Simulation summary

## PdAu2In4 in R-3m
optB88-vdW results
calculated band gap: 0.0 eV

## Li4AlGa3O8 in P1
GW (G0W0@HSE06) results
calculated band gap: 6.8 eV

## AlIn3Se4 in P1, P1 order with 50% unlike pairs
HSE06+D3 results
calculated band gap: 1.6 eV

## La2O6PbTi in R3
LAK results
calculated band gap: 2.9 eV

## Rb2MoOCl5 in I4mm, on the lattice of Cs2MoOCl5
HSE06 results
calculated band gap: 2.7 eV

## Sc2FeAl4Ga2 in I4/mmm, on the lattice of Sc2FeAl4Si2
HSEsol results
calculated band gap: 0.0 eV

## HgI2Mn in C2/m
HSE06 results
calculated band gap: 3.0 eV

## ordered SiS0.5Se1.5 in C2/m, C2/m configuration, 0% heteroatomic pairs
HSE06+D3 results
calculated band gap: 3.1 eV

## Sc8AsP3Se4 in R-3m
HISS results
calculated band gap: 0.0 eV

## LaO12Sc2Y5 in P1, under an applied pressure of 3 GPa
GGA-PBEsol results
calculated band gap: 4.4 eV

## Li2SiTe4Zn in I-42m
r2SCANh results
calculated band gap: 1.8 eV

## InGaAl8As4P6 in Pm, +0.75% biaxial strain in the (001) plane
GW (G0W0@PBEsol) results
calculated band gap: 1.9 eV

## KS4ScSn in Imma
HISS results
calculated band gap: 1.7 eV

## Se in C2221
QSGW results
calculated band gap: 1.8 eV
observed: Se (P3121): band gap 1.8 eV (0 K)

## As3In4N in Pmm2, (001) plane strained biaxially by +1.5%, remaining dimensions unchanged
GGA-PBEsol results
calculated band gap: 0.0 eV

## ordered Ge2.5Si1.5C3 in Cm
SCAN+rVV10 results
calculated band gap: 0.0 eV

## MgAgAs-type HfNiSn
GW (G0W0@PBE) results
calculated band gap: 1.0 eV
observed: band gap 0.22 eV (half-Heusler, approximate, undoped)

## GaTiZnZr in I-4m2, (001) in-plane biaxial strain of -3.6%
rSCAN results
calculated band gap: 0.0 eV

## BrOSb in P4/nmm, (001) in-plane biaxial strain of +1.5%
HSE06+D3 results
calculated band gap: 2.3 eV

## Cd2Hg2SeTe3 in Cm
HSE06 results
calculated band gap: 0.4 eV

## Ca2Cd3Ga4Ni in P-4m2, same cell size and shape as Ca2NiAu3Ga4
HSE06 results
calculated band gap: 0.0 eV

## H2O6P2Zr in P-3m1, (0001) in-plane biaxial strain of +0.8%
HSE06+D3 results
calculated band gap: 6.0 eV

## α-CaF2
AM05 results
calculated band gap: 7.3 eV
observed: band gap 12.1 eV

## ordered Zr0.5Ti0.5S2 in P2/m, (100) plane strained biaxially by +3%, remaining dimensions unchanged
HLE17 results
calculated band gap: 0.7 eV